formula  system  functional  average nearest-neighbor distance [angstrom]  thickness between the outermost atoms [angstrom]  cell length a [angstrom]  unit-cell edge length b [angstrom]  average nearest-neighbor distance at the 4-coordinate Ga site [angstrom]
Ga₃Se₂S  nanosheet  GGA-PBE  2.424  4.919  3.752  19.47  2.455